With SevenNet-l3i5 (machine-learned potential), we obtain for IrNiCu4 intermetallic in P4/mmm, #123 (remark: without LO-TO splitting) a highest-frequency Γ mode without LO–TO splitting of 268 1/cm.

Calculations on HPbSI in C2/m, #12 with DFT (LDA) yield a cell volume per atom of 23.6 Å³/atom.

With HSE12, we obtain for calcium copper sulfide (Ca2CuS3) in Immm, #71 a lowest zone-centre optic mode frequency (negative when imaginary) of 79.48 1/cm.

Calculations on C49-TiSi2 (ε_[001] = +3%, uniaxial) with DFT-HSE06 yield a N(E) within ~0.2 eV of E_F of 0.210 states/eV per atom, a ΔE vs. the undeformed cell of 11.40 meV atom⁻¹ and a uniaxial stress (tension positive) of 8.563 GPa.